[HSE06] monoclinic VNi5 in C2/m, #12: DOS near E_F (about ±0.2 eV) = 0.512 states/eV per atom, Voigt–Reuss–Hill shear modulus = 88.85 GPa, VRH Young's modulus = 235.9 GPa, ν_VRH = 0.328, v_L (polycrystal) = 6.226 km s⁻¹, transverse wave speed c_T in a polycrystalline solid = 3.152 km s⁻¹